Simulation summary

Si(100)-(2×1), with one H on each dimer atom, etch step Br2(g) → Br (on a further Si and a further Si) + Br (on a further Si), with the surface's Si-Si parted (the first reaction of Br2 near the Si-Si back bond of (*Si)2SiBr2; once the site has reacted with 1 HBr), 1.18 nm² cell / r2SCAN+rVV10 (remark: not checked against measurements) / adsorption energy before reaction (negative if bound) -0.39 eV / reaction energy (from the separated reactants to the product) -0.61 eV
fluorine-passivated Ge(100)-2×1 surface with one fluorine atom on each dimer atom, etch step (*Ge)2GeF2 + HCl(g) → (*Ge)GeClF2 + *GeH (HCl breaking the Ge-Ge back bond; once the site has reacted with 1 F2), 1.28 nm² cell / rev-vdW-DF2//r2SCAN+rVV10 (remark: not checked against measurements) / adsorption energy before reaction (negative if bound) -0.27 eV / reaction energy (from the separated reactants to the product) -0.06 eV
α-Al<sub>2</sub>O<sub>3</sub>(0001) hydroxylated to 15.3 bridging OH/nm², reaction O-H* + Pt(MeCp)Me3 → O-Pt(MeCp)Me2* + CH4 (first ligand exchange), 1.37 nm² cell / rev-vdW-DF2//r2SCAN+rVV10 (remark: not checked against measurements) / adsorption energy before reaction (negative if bound) -0.68 eV / reaction energy (from the separated reactants to the separated products) -0.23 eV / reaction energy (from the separated reactants to the separated products, at the best site found) -0.81 eV / reaction energy (from the separated reactants to the adsorbed products, before desorption) -0.41 eV / desorption energy of the gaseous product 0.19 eV
amorphous SiO2 with 4.1 F per nm², etch step (*O)3SiF + Cl2(g) → (*O)2SiClF + *OCl (Cl2 breaking the Si-O back bond), at a site where one Si atom starts bonded to F at 1.56, O at 1.61, O at 1.62, O at 1.63 Å, 1.45 nm² cell / rev-vdW-DF2//r2SCAN+rVV10 (remark: not checked against measurements; one patch of a glass that a learned potential made; one site of one small amorphous model; the surface is metastable, as it has a lower form) / adsorption energy before reaction (negative if bound) -0.30 eV / reaction energy (from the separated reactants to the product) 0.25 eV / reaction energy (from the separated reactants to the product, at the best site found) 0.07 eV
β-Si3N4(0001) with 6.0 NH2 and 6.0 NH per nm², etch step (*N)2(*NH)HfF + HF(g) → (*N)2HfF2···*NH2 (HF adding across the Hf-N back bond (to *NH); Hf in place of the reacting Si atom; the site also has a dative bond to *NH), 1.50 nm² cell / HSE06-D3(BJ)//r2SCAN+rVV10 (remark: not checked against measurements) / adsorption energy before reaction (negative if bound) -0.70 eV / reaction energy (from the separated reactants to the product) -1.52 eV